At the PET-OMat-S (machine-learned potential) level, C on the B site (C<sub>B</sub>) in Co<sub>2</sub>B in I4/mcm (1 out of 8) shows a substitution energy E<sub>sub</sub> of 1.94 eV.